Computed values

At the r2SCAN level, wurtzite-structure GaN with 8.33% of its cation sites occupied by Lu ((0001) film at +2% biaxial strain, one quasi-random Ga44Lu4N48 cell, single domain) (remark: not checked against measurements) shows a piezoelectric constant e33 of 1.32 C/m², a piezoelectric constant e31 of -0.29 C/m², a piezoelectric constant e15 of -0.16 C/m² and a piezoelectric constant e31,f of a clamped film of -0.71 C/m².
According to HSE06, Hf0.5Zr0.5O2:(Ge,Ti) in the polar Pca2₁ phase, on 3.12% and 3.12% of cation sites respectively (stress-free, one quasi-random Hf15Zr15GeTiO64 cell, single domain, axis 1 the long one and 3 along the polarization as counted from fluorite) (remark: not checked against measurements) has a piezoelectric constant e33 of -1.71 C/m², a piezoelectric constant e31 of -2.98 C/m², a piezoelectric constant e32 of -1.90 C/m², a piezoelectric constant e15 of -0.58 C/m² and a piezoelectric constant e24 of 0.72 C/m².
According to r2SCAN, (Ca, Zr)-codoped w-AlN with Ca on 4.17% and Zr on 4.17% of cation sites (stress-free, one quasi-random Al44Ca2Zr2N48 cell, single domain) (remark: not checked against measurements) has a piezoelectric constant e33 of 1.68 C/m², a piezoelectric constant e31 of -0.60 C/m², a piezoelectric constant e15 of -0.32 C/m² and a piezoelectric constant e31,f of a clamped film of -1.18 C/m².
According to HSE06, Pca21-phase ZrO2 in which Ge fills adjacent cation planes normal to a in turn, on 12.5% of the cation sites (stress-free, Zr28Ge4O64 cell, single domain, axis 1 the long one and 3 along the polarization as counted from fluorite) (remark: not checked against measurements) has a piezoelectric constant e33 of -1.22 C/m², a piezoelectric constant e31 of -1.88 C/m², a piezoelectric constant e32 of -1.53 C/m², a piezoelectric constant e15 of -0.27 C/m² and a piezoelectric constant e24 of 0.70 C/m².
At the r²SCAN+rVV10 level, Hf0.5Zr0.5O2, polar orthorhombic phase (Pca21) ((011) film at 0% biaxial strain, one quasi-random Hf16Zr16O64 cell, single domain, axis 1 the long one and 3 along the polarization as counted from fluorite) (remark: not checked against measurements) shows a piezoelectric constant e33 of -1.51 C/m², a piezoelectric constant e31 of -1.61 C/m², a piezoelectric constant e32 of -1.65 C/m², a piezoelectric constant e15 of -0.24 C/m² and a piezoelectric constant e24 of 0.68 C/m².
At the r²SCAN+rVV10 level, Ti-doped polar orthorhombic Hf0.5Zr0.5O2 (Pca2₁) with Ti on 6.25% of cation sites ((111) film at -3% biaxial strain, one quasi-random Hf15Zr15Ti2O64 cell, single domain, axis 1 the long one and 3 along the polarization as counted from fluorite) (remark: not checked against measurements) shows a piezoelectric constant e33 of -2.36 C/m², a piezoelectric constant e31 of -1.32 C/m², a piezoelectric constant e32 of -2.07 C/m², a piezoelectric constant e15 of -0.19 C/m² and a piezoelectric constant e24 of 0.82 C/m².
According to PBEsol, wurtzite-structure GaN with 25% of its cation sites occupied by Lu (stress-free, one quasi-random Ga36Lu12N48 cell, single domain) (remark: not checked against measurements) has a piezoelectric constant e33 of 1.48 C/m², a piezoelectric constant e31 of -0.54 C/m², a piezoelectric constant e15 of -0.28 C/m² and a piezoelectric constant e31,f of a clamped film of -1.22 C/m².
At the r²SCAN+rVV10 level, lanthanum-doped Hf0.5Zr0.5O2 in the polar Pca2_1 phase, La on 6.25% of cation sites with compensating V_O on 1.56% of O sites ((001) film at +3% biaxial strain, one quasi-random Hf15Zr15La2O63 cell, single domain, axis 1 the long one and 3 along the polarization as counted from fluorite) (remark: not checked against measurements) shows a piezoelectric constant e33 of -2.67 C/m², a piezoelectric constant e31 of -4.51 C/m², a piezoelectric constant e32 of -2.66 C/m², a piezoelectric constant e15 of -0.87 C/m² and a piezoelectric constant e24 of 0.14 C/m².
According to HSE06, wurtzite-structure Al0.83Sc0.17N with 4.17% of its cation sites occupied by Lu (stress-free, one quasi-random Al38Sc8Lu2N48 cell, single domain) (remark: not checked against measurements) has a piezoelectric constant e33 of 1.99 C/m², a piezoelectric constant e31 of -0.68 C/m², a piezoelectric constant e15 of -0.30 C/m² and a piezoelectric constant e31,f of a clamped film of -1.62 C/m².
According to r2SCAN, polar orthorhombic (Pca21) Hf0.5Zr0.5O2 with Sc on 6.25% of the cation sites and F on 3.12% of the anion sites (stress-free, one quasi-random Hf15Zr15Sc2O62F2 cell, single domain, axis 1 the long one and 3 along the polarization as counted from fluorite) (remark: not checked against measurements) has a piezoelectric constant e33 of -1.26 C/m², a piezoelectric constant e31 of -1.81 C/m², a piezoelectric constant e32 of -1.60 C/m², a piezoelectric constant e15 of -0.31 C/m² and a piezoelectric constant e24 of 0.61 C/m².
At the r²SCAN+rVV10 level, wurtzite ZnO with Mg on 50% of the cation sites ((0001) film at -2% biaxial strain, one quasi-random Zn24Mg24O48 cell, single domain) (remark: not checked against measurements) shows a piezoelectric constant e33 of 1.21 C/m², a piezoelectric constant e31 of -0.73 C/m², a piezoelectric constant e15 of -0.57 C/m² and a piezoelectric constant e31,f of a clamped film of -1.31 C/m².
According to r2SCAN, polar orthorhombic (Pca21) ZrO2 with La on 6.25% of the cation sites and Ta on 6.25% of the cation sites ((001) film at -2% biaxial strain, one quasi-random Zr28La2Ta2O64 cell, single domain, axis 1 the long one and 3 along the polarization as counted from fluorite) (remark: not checked against measurements) has a piezoelectric constant e33 of -1.00 C/m², a piezoelectric constant e31 of -1.12 C/m², a piezoelectric constant e32 of -1.73 C/m², a piezoelectric constant e15 of -0.07 C/m² and a piezoelectric constant e24 of 0.97 C/m².
At the r2SCAN level, gadolinium-doped HfO2 in the polar Pca2_1 phase, Gd on 6.25% of cation sites with compensating V_O on 1.56% of O sites ((001) film at +1% biaxial strain, one quasi-random Hf30Gd2O63 cell, single domain, axis 1 the long one and 3 along the polarization as counted from fluorite) (remark: not checked against measurements) shows a piezoelectric constant e33 of -1.62 C/m², a piezoelectric constant e31 of -2.38 C/m², a piezoelectric constant e32 of -1.60 C/m², a piezoelectric constant e15 of -0.46 C/m² and a piezoelectric constant e24 of 0.48 C/m².
At the PBEsol level, polar orthorhombic (Pca21) Hf0.5Zr0.5O2 with Si on 6.25% of the cation sites and uncompensated vacancies on 3.12% of the O sites (stress-free, one quasi-random Hf15Zr15Si2O62 cell, single domain, axis 1 the long one and 3 along the polarization as counted from fluorite) (remark: not checked against measurements; the polar phase is strongly distorted; functionals disagree widely) shows a piezoelectric constant e33 of -1.39 C/m².
At the r²SCAN+rVV10 level, Hf0.5Zr0.5O2:(Lu,Ta) in the polar Pca2₁ phase, on 6.25% and 6.25% of cation sites respectively (stress-free, one quasi-random Hf14Zr14Lu2Ta2O64 cell, single domain, axis 1 the long one and 3 along the polarization as counted from fluorite) (remark: not checked against measurements) shows a piezoelectric constant e33 of -1.50 C/m², a piezoelectric constant e31 of -1.67 C/m², a piezoelectric constant e32 of -1.61 C/m², a piezoelectric constant e15 of -0.24 C/m² and a piezoelectric constant e24 of 0.70 C/m².
At the LDA level, wurtzite-structure BeO with 16.7% of its cation sites occupied by Mg (stress-free, one quasi-random Be40Mg8O48 cell, single domain) (remark: not checked against measurements) shows a piezoelectric constant e33 of 1.15 C/m², a piezoelectric constant e31 of -0.49 C/m², a piezoelectric constant e15 of -0.22 C/m² and a piezoelectric constant e31,f of a clamped film of -0.87 C/m².
According to LDA, indium-doped HfO2 in the polar Pca2_1 phase, In on 6.25% of cation sites with compensating V_O on 1.56% of O sites ((001) film at -2% biaxial strain, one quasi-random Hf30In2O63 cell, single domain, axis 1 the long one and 3 along the polarization as counted from fluorite) (remark: not checked against measurements) has a piezoelectric constant e33 of -0.77 C/m², a piezoelectric constant e31 of -0.65 C/m², a piezoelectric constant e32 of -1.24 C/m², a piezoelectric constant e15 of 0.09 C/m² and a piezoelectric constant e24 of 0.80 C/m².
At the r2SCAN level, lanthanum-doped Hf0.5Zr0.5O2 in the polar Pca2_1 phase, La on 12.5% of cation sites with compensating V_O on 3.12% of O sites ((001) film at 0% biaxial strain, one quasi-random Hf14Zr14La4O62 cell, single domain, axis 1 the long one and 3 along the polarization as counted from fluorite) (remark: not checked against measurements) shows a piezoelectric constant e33 of -0.49 C/m², a piezoelectric constant e31 of -1.04 C/m², a piezoelectric constant e32 of -1.48 C/m², a piezoelectric constant e15 of -0.07 C/m² and a piezoelectric constant e24 of 0.55 C/m².
According to PBEsol, Ti-doped polar orthorhombic HfO2 (Pca2₁) with Ti on 6.25% of cation sites (stress-free, one quasi-random Hf30Ti2O64 cell, single domain, axis 1 the long one and 3 along the polarization as counted from fluorite) (remark: not checked against measurements) has a piezoelectric constant e33 of -1.48 C/m², a piezoelectric constant e31 of -2.09 C/m², a piezoelectric constant e32 of -1.68 C/m², a piezoelectric constant e15 of -0.37 C/m² and a piezoelectric constant e24 of 0.70 C/m².
At the r2SCAN level, polar orthorhombic (Pca21) ZrO2 with Sn on 3.12% of the cation sites and uncompensated vacancies on 1.56% of the O sites (stress-free, one quasi-random Zr31SnO63 cell, single domain, axis 1 the long one and 3 along the polarization as counted from fluorite) (remark: not checked against measurements) shows a piezoelectric constant e33 of -1.29 C/m², a piezoelectric constant e31 of -1.96 C/m², a piezoelectric constant e32 of -1.99 C/m², a piezoelectric constant e15 of -0.34 C/m² and a piezoelectric constant e24 of 0.73 C/m².
According to r2SCAN, Pca2_1 Hf0.5Zr0.5O2:(Gd,Ti) with 12.5% Gd and 6.25% Ti on the cation sublattice and 3.12% charge-compensating V_O on the O sublattice (stress-free, one quasi-random Hf13Zr13Gd4Ti2O62 cell, single domain, axis 1 the long one and 3 along the polarization as counted from fluorite) (remark: not checked against measurements; the polar phase is strongly distorted) has a piezoelectric constant e33 of -0.63 C/m², a piezoelectric constant e31 of -0.80 C/m², a piezoelectric constant e32 of -0.62 C/m², a piezoelectric constant e15 of 0.01 C/m² and a piezoelectric constant e24 of 0.71 C/m².
At the HSE06 level, polar o-ZrO2 co-doped with cation-site La (6.25%) and anion-site F (3.12%) (stress-free, one quasi-random Zr30La2O62F2 cell, single domain, axis 1 the long one and 3 along the polarization as counted from fluorite) (remark: not checked against measurements) shows a piezoelectric constant e33 of -1.42 C/m², a piezoelectric constant e31 of -2.13 C/m², a piezoelectric constant e32 of -1.61 C/m², a piezoelectric constant e15 of -0.36 C/m² and a piezoelectric constant e24 of 0.69 C/m².
According to PBEsol, wurtzite Al0.67Sc0.33N alloyed with Ca at 2.08% of the metal sites and O at 2.08% of the non-metal sites (stress-free, one quasi-random Al31Sc16CaN47O cell, single domain) (remark: not checked against measurements) has a piezoelectric constant e33 of 2.87 C/m², a piezoelectric constant e31 of -0.78 C/m², a piezoelectric constant e15 of -0.26 C/m² and a piezoelectric constant e31,f of a clamped film of -2.97 C/m².
At the r2SCAN level, aluminum-doped ZrO2 in the polar Pca2_1 phase, Al on 6.25% of cation sites with compensating V_O on 1.56% of O sites ((001) film at +1% biaxial strain, one quasi-random Zr30Al2O63 cell, single domain, axis 1 the long one and 3 along the polarization as counted from fluorite) (remark: not checked against measurements; the polar phase is strongly distorted) shows a piezoelectric constant e33 of -1.25 C/m², a piezoelectric constant e31 of -1.70 C/m², a piezoelectric constant e32 of -1.70 C/m², a piezoelectric constant e15 of -0.28 C/m² and a piezoelectric constant e24 of 1.01 C/m².